Computed values

Crystal  Case  Functional  Remark  O 1s binding energy shift in the initial-state approximation, relative to the O mean in the pristine film [eV]  O 1s BE shift (initial state only, same atom, defective minus pristine) [eV]
a-InGaZnO4 (low density, 5.24 g/cc)  O atom (bonded to 3 In and 1 Ga; to 2 In and 1 Ga without the defect; 3.27 Å from the defect) at interstitial H (charge -1; as H on metal; nearest metals Ga at 1.5 Å, Zn at 2.7 Å, Ga at 2.8 Å, Ga at 3.0 Å and In at 3.0 Å)  r²SCAN  not checked against measurements; a learned potential made the glass; usually not the lowest form at this charge; without the cell's charged background, about 0.2 eV higher per unit of positive charge; with the core hole its sign may differ  0.51  0.17